Simulation summary

| Formula | Space group | System | expt. | Theory | Remark | Result |
|---|---|---|---|---|---|---|
| Co8 Fe4 Ge1 Si3 | P4/mmm | - | - | r2SCAN | doubtful | spin polarization ratio near the Fermi energy -25.17 % |
| Co1 Fe1 | Pm-3m | - | ordered moment = 2.9 μB (for Fe) | PBEsol | - | spin polarization ratio near the Fermi energy -66.19 %; maximum atom-resolved spin moment 2.692 Bohr magnetons |
| L12 CrCo3 | - | - | - | r2SCAN | doubtful: the cells may be in different spin or electronic states, so their differences needn't come from the stated change | spin polarization ratio near the Fermi energy 3.72 %; shear modulus (VRH average) 74.78 GPa; Hill Young's modulus EH 172.7 GPa; single-crystal elastic constant C11 116.7 GPa; single-crystal elastic constant C12 66.73 GPa; single-crystal elastic constant C44 149.4 GPa |
| Au3 Mn1 | - | slab model of the (100) surface, thickness: approx. 8 Å | - | PBEsol | - | spin polarization ratio near the Fermi energy -29.45 %; maximum atom-resolved spin moment 4.240 Bohr magnetons |
| Cu2 Ni1 Pt1 | I4/mmm | neutral Ni_Cu, 32-atom simulation cell | - | HISS | - | spin polarization ratio near the Fermi energy -10.81 %; maximum atom-resolved spin moment 1.336 Bohr magnetons |
| Ir1 Pd7 | Fm-3m | Co_Ir, 1 out of 4 | - | LDA | - | spin polarization ratio near the Fermi energy -5.45 %; total spin moment per cell 2.962 Bohr magnetons; maximum atom-resolved spin moment 1.943 Bohr magnetons |
| 2H-niobium diselenide | - | Fe_Nb, 1 out of 8 | - | rVV10 | doubtful | spin polarization ratio near the Fermi energy -2.90 % |
| Mg5 Ni1 Pt6 | Immm | neutral Ni_Mg (site 1 of 3), 36-atom simulation cell | - | r²SCAN+rVV10 | - | spin polarization ratio near the Fermi energy -37.18 %; total spin moment per cell 3.901 Bohr magnetons; maximum atom-resolved spin moment 0.948 Bohr magnetons |
| Hf2TiGa2 | P4/mbm | Pb substituting for Ga, 1 in 12 | - | r2SCAN | - | spin polarization ratio near the Fermi energy -4.44 %; maximum atom-resolved spin moment 1.202 Bohr magnetons |
| Pd3NiZn2 | Cmmm | (010) surface, 19.0 Å film | - | r2SCAN | doubtful | spin polarization ratio near the Fermi energy -41.60 % |
| Ba3Hf2VO9 | P-3m1 | neutral Hf interstitial, 30-atom cell | - | HSE06 | - | spin polarization ratio near the Fermi energy -0.31 %; total spin moment per cell 4 Bohr magnetons; maximum atom-resolved spin moment 1.863 Bohr magnetons |
| Fe3 Mn2 Ni5 | P2/m | neutral V_Fe (next to 3 Fe, 1 Mn and 8 Ni), 30-atom simulation cell | - | PBEsol | doubtful | spin polarization ratio near the Fermi energy -17.19 %; total spin moment per cell 26.72 Bohr magnetons; maximum atom-resolved spin moment 2.691 Bohr magnetons |